First-principles data

## ordered Ga0.5Al0.5Sb in No. 115, neutral Al vacancy
r2SCAN with the RPA's correction results
formation energy of a neutral Al vacancy including the random phase approximation correction: 3.38 eV